Computed values

With DFT (PBE), we obtain for Li5HS2 (space group P6_3/mmc) a theoretical band gap of 3.10 eV.

With DFT (r2SCAN), we obtain for IrEu2Li (space group Fm-3m) an energy of formation of -0.28 eV/atom.